DFT results

Ca2LaRu (space group Cmcm) | r2SCAN+rVV10 | optical absorption per unit volume of a small spherical particle in water between 400 and 700 nm: 23 μm²/μm³ | optical absorption per unit volume of a small spherical particle in water between 700 and 1350 nm: 5.8 μm²/μm³
Er2Cu2In (space group P4/mbm) | r²SCAN | optical absorption per unit volume of a small spherical particle in water between 400 and 700 nm: 20 μm²/μm³ | optical absorption per unit volume of a small spherical particle in water between 700 and 1350 nm: 5.3 μm²/μm³